r2SCAN meta-GGA gives a (100) slab of tetragonal Hf12N13 in I4/m a work function of 2.5 eV.
r2SCAN meta-GGA predicts that a (111) slab of monoclinic Sr2Zr5N8 in C2/m has a surface energy of 1.1 J/m2.
r2SCAN meta-GGA gives Mn4Al3 in C2/m a formation energy of -0.2 eV/atom.
r2SCAN+rVV10 gives rhombohedral PbCd2Br6 in R-3m a magnetic moment of 0.0 μB/atom.
HSE06 hybrid DFT predicts that tetragonal Hf2ZrO6 in P42/mnm has a computed least direct gap of 5.47 eV.
r2SCAN meta-GGA predicts that monoclinic copper(I) vanadate (Cu3VO4) in C2/c (remark: no self-trapped carrier was found) has an electron self-trapping energy of 0.00 eV.
r2SCAN meta-GGA predicts that a (100) slab of L10 FeNi has a surface energy of 2.6 J/m2.
r2SCAN meta-GGA predicts that AgGa2O3(OH) in Pmn21 has a density of 6.27 g/cm³, an energy above competing phases of 15 meV/atom and a cohesive energy of 4.34 eV/atom.